compound; symmetry; case; functional; density of states within about 0.4 eV of the Fermi energy [states/eV per atom]
L12 TiPt3; Pm-3m; Zr substituting for Pt, 8.33% Zr; HSE12s; 0.546